Computed values

KAg3Br4 (Pm-3m) / PBEsol / electron effective mass: 0.20 m_0